First-principles data

HSEsol predicts that a LaY4Se5(11-20) slab (space group R-3m, rhombohedral) (8.1 Å thick film) (remark: doubtful: it includes the strain energy of another functional's geometry) has an E_surf of 1.01 J/m².